Calculated properties

Q: What does r²SCAN+rVV10 give for ZnSnSiO5 in P-1?
A: The ΔHf is -2.23 eV/atom.